Calculated properties

| formula | space group | theory | atomic volume [Å^3/atom] |
|---|---|---|---|
| SrEr2S4 | Pnma | DFT-HSE06 | 24 |